compound  case  theory  remark  result
amorphous In-Ga-Zn-O (In:Ga:Zn = 3:1:2)  O atom (bonded to 1 In, 1 Ga and 2 Zn at 1.87 to 2.15 Å), defect-free, quenched sample 1  r2SCAN with semicore states  such values missed their lab check; a learned potential made the glass  nuclear quadrupole coupling constant C_Q of ¹⁷O 2.81 MHz
amorphous InGaZnO4 of low density (5.24 g/cm³)  O atom (bonded to 1 In, 2 Ga and 1 Zn; 2.82 Å from the defect) at interstitial H (charge +1; as a hydroxyl; nearest metals Ga at 2.5 Å, Ga at 2.6 Å, Zn at 2.6 Å, In at 2.7 Å and Ga at 2.9 Å)  r²SCAN  such values missed their lab check; a learned potential made the glass  nuclear quadrupole coupling constant C_Q of ¹⁷O -2.59 MHz; electric field gradient asymmetry parameter 0.41
amorphous In-Ga-Zn-O (In:Ga:Zn = 3:1:1)  O atom (bonded to 1 In, 1 Ga and 2 Zn; 3.44 Å from the defect) at an O vacancy (charge 0; the missing O was bonded to 2 In and 1 Zn; nearest metals In at 1.3 Å, In at 2.2 Å, Zn at 2.8 Å, Ga at 3.2 Å and In at 3.5 Å)  LAK on r2SCAN geometries  such values missed their lab check; a learned potential made the glass; includes a lasting rearrangement of the glass; the sign means little, as η is near 1  nuclear quadrupole coupling constant C_Q of ¹⁷O 2.03 MHz
Ga2O3 with an amorphous structure  O atom (bonded to 3 Ga at 1.86 to 1.93 Å), defect-free, quenched sample 4  LAK on r2SCAN geometries  such values missed their lab check; a learned potential made the glass  nuclear quadrupole coupling constant C_Q of ¹⁷O 5.49 MHz
amorphous In-Ga-Zn-O (In:Ga:Zn = 2:2:1)  O atom (bonded to 1 In, 1 Ga and 1 Zn; 3.51 Å from the defect) at interstitial H (charge -1; as H on metal; nearest metals In at 1.8 Å, In at 2.1 Å, Ga at 3.3 Å, Zn at 3.4 Å and In at 3.6 Å)  r²SCAN  such values missed their lab check; a learned potential made the glass; usually not the lowest form at this charge  nuclear quadrupole coupling constant C_Q of ¹⁷O 5.77 MHz; electric field gradient asymmetry parameter 0.12
amorphous In-Ga-Zn oxide (In:Ga:Zn = 2:1:2)  O atom (bonded to 1 In, 1 Ga and 2 Zn; 3.98 Å from the defect) at interstitial H (charge -1; as H on metal; nearest metals In at 1.8 Å, In at 2.0 Å, In at 3.0 Å, Ga at 3.0 Å and Zn at 3.2 Å)  LAK on r2SCAN geometries  such values missed their lab check; a learned potential made the glass; usually not the lowest form at this charge  nuclear quadrupole coupling constant C_Q of ¹⁷O 3.26 MHz
amorphous indium gallium oxide with an atomic In:Ga ratio of 1:2  O atom (bonded to 2 In and 1 Ga at 1.86 to 2.17 Å), defect-free, quenched sample 1  HSE06 on r2SCAN geometries  such values missed their lab check; a learned potential made the glass  nuclear quadrupole coupling constant C_Q of ¹⁷O 5.13 MHz
amorphous In-Ga-Zn-O (In:Ga:Zn = 2:1:1)  O atom (bonded to 1 In, 1 Ga and 2 Zn; 3.88 Å from the defect) at an O vacancy (charge 0; the missing O was bonded to 4 In; nearest metals In at 1.9 Å, In at 2.2 Å, In at 2.6 Å, In at 2.7 Å and Zn at 3.2 Å)  LAK on r2SCAN geometries  such values missed their lab check; a learned potential made the glass; the sign means little, as η is near 1  nuclear quadrupole coupling constant C_Q of ¹⁷O -2.84 MHz
amorphous Ga-Zn oxide (Ga:Zn = 1:5)  O atom (bonded to 4 Zn; 3.26 Å from the defect) at interstitial H (charge -1; as a hydroxyl; nearest metals Zn at 2.4 Å, Zn at 2.4 Å, Zn at 2.6 Å, Zn at 2.6 Å and Zn at 3.3 Å)  HSE06 on r2SCAN geometries  such values missed their lab check; a learned potential made the glass; it may ionize in a larger cell; metals trap two of the electrons, and in HSE06 such forms are almost never as stable as charge +1; includes a lasting rearrangement of the glass  nuclear quadrupole coupling constant C_Q of ¹⁷O 1.80 MHz
amorphous In-Ga-Zn-O (In:Ga:Zn = 1:3:6)  O atom (bonded to 1 Ga and 3 Zn; 2.01 Å from the defect) at an O vacancy (charge +2; the missing O was bonded to 1 Ga and 2 Zn; nearest metals Zn at 1.9 Å, Ga at 2.4 Å, Zn at 2.5 Å, Ga at 2.8 Å and Zn at 3.6 Å)  LAK on r2SCAN geometries  such values missed their lab check; a learned potential made the glass  nuclear quadrupole coupling constant C_Q of ¹⁷O 4.54 MHz
amorphous In-Ga-Zn oxide (In:Ga:Zn = 1:3:2)  O atom (bonded to 1 In and 2 Ga; 2.93 Å from the defect) at an O vacancy holding one H (charge +1; as H on metal; the missing O was bonded to 1 In, 1 Ga and 1 Zn; nearest metals Zn at 1.8 Å, In at 2.2 Å, Ga at 2.7 Å, Zn at 3.3 Å and Zn at 3.7 Å)  HSE06 on r2SCAN geometries  such values missed their lab check; a learned potential made the glass  nuclear quadrupole coupling constant C_Q of ¹⁷O 5.14 MHz
amorphous In-Ga oxide (In:Ga = 3:1)  O atom (bonded to 2 In and 1 Ga; 2.76 Å from the defect) at an O vacancy holding one H (charge +1; as H on metal; the missing O was bonded to 1 In and 2 Ga; nearest metals Ga at 1.7 Å, In at 2.2 Å, Ga at 2.4 Å, Ga at 2.7 Å and Ga at 3.5 Å)  r²SCAN  such values missed their lab check; a learned potential made the glass  nuclear quadrupole coupling constant C_Q of ¹⁷O 4.71 MHz; electric field gradient asymmetry parameter 0.32
amorphous indium gallium oxide with an atomic In:Ga ratio of 1:5  O atom (bonded to 3 Ga at 1.84 to 1.97 Å), defect-free, quenched sample 2  LAK on r2SCAN geometries  such values missed their lab check; a learned potential made the glass  nuclear quadrupole coupling constant C_Q of ¹⁷O 4.68 MHz
amorphous indium zinc oxide with an atomic In:Zn ratio of 1:3  O atom (bonded to 1 In and 3 Zn; 4.00 Å from the defect) at interstitial H (charge -1; as a hydroxyl; nearest metals Zn at 2.3 Å, Zn at 2.4 Å, In at 2.7 Å, Zn at 2.7 Å and Zn at 2.8 Å)  LAK on r2SCAN geometries  such values missed their lab check; a learned potential made the glass; it may ionize in a larger cell; metals trap two of the electrons, and in HSE06 such forms are almost never as stable as charge +1  nuclear quadrupole coupling constant C_Q of ¹⁷O 3.10 MHz
amorphous In-Ga-Zn-O (In:Ga:Zn = 10:1:1)  O atom (bonded to 2 In and 1 Ga at 1.85 to 2.18 Å), defect-free, quenched sample 2  r2SCAN with semicore states  such values missed their lab check; a learned potential made the glass  nuclear quadrupole coupling constant C_Q of ¹⁷O 2.63 MHz
amorphous gallium zinc oxide with an atomic Ga:Zn ratio of 2:1  O atom (bonded to 2 Ga and 1 Zn; 3.92 Å from the defect) at an O vacancy (charge 0; the missing O was bonded to 3 Ga; nearest metals Ga at 1.4 Å, Ga at 1.6 Å, Ga at 2.3 Å, Ga at 3.4 Å and Zn at 3.4 Å)  r²SCAN  such values missed their lab check; a learned potential made the glass  nuclear quadrupole coupling constant C_Q of ¹⁷O 6.15 MHz; electric field gradient asymmetry parameter 0.20
amorphous In-Ga-Zn-O (In:Ga:Zn = 1:2:1)  O atom (bonded to 2 In and 2 Ga; 3.11 Å from the defect) at interstitial H (charge -1; as a hydroxyl; nearest metals Ga at 2.5 Å, Ga at 2.6 Å, Ga at 2.6 Å, Ga at 2.6 Å and In at 2.6 Å)  r²SCAN  such values missed their lab check; a learned potential made the glass; metals trap two of the electrons, and in HSE06 such forms are almost never as stable as charge +1  nuclear quadrupole coupling constant C_Q of ¹⁷O 1.75 MHz; electric field gradient asymmetry parameter 0.34